Calculated properties

formula  symmetry  method  result
příbramite (CuSbSe2)  -  PBE  total magnetic moment per atom 0.00 μ_B/atom
KSiBO4  P6_3  r²SCAN  cell volume per atom 11.7 Å3/atom